First-principles data

r2SCAN run on Ti₄Co₂Ge₃ (#38) finished: shear modulus G = 81 GPa, Young's modulus = 205 GPa